* beta-germanium(IV) nitride in P6<sub>3</sub>/m, no. 176, V<sub>Ge</sub><sup>0</sup>, Ge-rich case, periodic cell with 28 atoms: DFT (PBE) (remark: doubtful: it includes the strain energy of another functional's geometry) formation enthalpy 8.6 eV